Q: What does r2SCAN+U give for Sr4Fe3InO12 (Im-3m)?
A: The average net Bader charge per Sr atom is 1.64 e, the average net Bader charge per Fe atom is 1.98 e, the average net Bader charge per In atom is 2.01 e and the average net Bader charge per O atom is -1.21 e.

Q: What does HSE06 hybrid DFT give for Ru2FeSi (P4/mmm)?
A: The theoretical band gap Eg is 0.00 eV.

Q: What does r2SCAN meta-GGA give for EuCdSn (P63mc)?
A: The EFG tensor eigenvalue Vzz for Eu is 0.01 ×10²¹ V/m², the EFG tensor eigenvalue Vzz for Cd is 5.97 ×10²¹ V/m², the (Vxx − Vyy)/Vzz at the Cd site is 0.00, the EFG tensor eigenvalue Vzz for Sn is 1.41 ×10²¹ V/m² and the (Vxx − Vyy)/Vzz at the Sn site is 0.00.

Task: estimate the r2SCAN+rVV10 result for Y5Sb3 (Pnma).
Answer: magnetization 0.037 T and spin polarization at EF 3 %

Q: What does HSE06 hybrid DFT give for MgAlH5 (C2221)?
A: The theoretical lowest direct bandgap is 4.62 eV and the theoretical band gap with SOC is 4.39 eV.

Q: What does r2SCAN meta-GGA give for NiCu (P-3m1)?
A: The interband imaginary permittivity ε″ at 3 eV is 9.4 and the interband imaginary permittivity ε″ at 5 eV is 4.5.

Task: estimate the r2SCAN shifted to the HSE06 gap result for La5O4(TeO3)2Cl3 (C2/m).
Answer: refractive index extrapolated to infinite wavelength 1.93, electronic contribution to the dielectric constant 3.73, refractive index at a wavelength of 589 nm 1.97, long-wavelength birefringence 0.086, double refraction for 589 nm light 0.094 and Abbe coefficient 35

Q: What does r2SCAN meta-GGA give for TlHoF6 (R-3)?
A: The n-type DOS effective mass is 0.81 m₀, the 300 K effective density of conduction-band states NC is 1.8e+19 per cm³, the gap to the next-higher conduction band is 4.80 eV, the hole eff. mass is 1.7 m₀, the mdh* is 11 m₀ and the effective density of states for holes at T = 300 K is 8.6e+20 per cm³.

Task: estimate the r2SCAN meta-GGA result for NpPS4 (I41/acd).
Answer: hole effective mass along the c axis 48 m₀

Q: What does r2SCAN meta-GGA give for Ni3Cu (Pmmm) (remark: metallic, and in good metals electrons carry most of the heat)?
A: The electronic thermal conductivity at 300 K from the Wiedemann–Franz law (PBEsol) is 310 W m-1 K-1, the K/μ is 2.35, the speed of sound (longitudinal) is 5.85 km s⁻¹, the shear wave velocity is 3.05 km s⁻¹, the average speed of sound is 3.41 km s⁻¹, the Debye characteristic temperature is 461 K and the minimum lattice thermal conductivity is 1.4 W m-1 K-1.

Q: What does r2SCAN meta-GGA give for calcium orthogermanate (Fddd)?
A: The rate of change of the band gap with pressure is 39.4 meV/GPa, the theoretical derivative of the band gap with respect to ln V is -3.95 eV, the theoretical hydrostatic deformation potential of the lowest direct gap (dE/d ln V) is -3.72 eV and the K is 100 GPa.

Task: estimate the r2SCAN meta-GGA result for Hf3AuN (Pm-3m).
Answer: incompressibility 187 GPa

Task: estimate the r2SCAN meta-GGA result for BaFeGa3 (Pm-3m).
Answer: 11 component of the elastic stiffness tensor in Voigt notation 170 GPa, 12 component of the elastic stiffness tensor in Voigt notation 8.5 GPa and 44 component of the elastic stiffness tensor in Voigt notation 29.1 GPa

Task: estimate the r2SCAN+rVV10 result for La3GaTe6 (Cmc21).
Answer: La 5d orbital occupancy per atom 1.9, La 4f orbital occupancy per atom 0.2, centroid of the occupied La 4f PDOS (E_VBM = 0) -1.09 eV, Ga 4s orbital occupancy per atom 1.1, centroid of the occupied Ga 4s PDOS (E_VBM = 0) -6.84 eV and Ga 4p orbital occupancy per atom 1.9

Q: What does r2SCAN meta-GGA give for FeCoP (P-62m)?
A: The interband imaginary permittivity ε″ at 3 eV is 17 and the interband imaginary permittivity ε″ at 5 eV is 8.1.

Task: estimate the r2SCAN shifted to the HSE06 gap result for Rb2Sr2UO6 (C2/m).
Answer: photon energy hν at the 1 per micron onset of direct absorption 4.85 eV, theoretical onset–gap separation (E_onset − E_gap) 0.62 eV, photon energy hν at the 10 per micron onset of direct absorption 5.18 eV, absorption coefficient at 589 nm from direct transitions 0.00 per μm and ideal solar cell efficiency for a 0.5 μm thick absorber with direct absorption only 0.0 %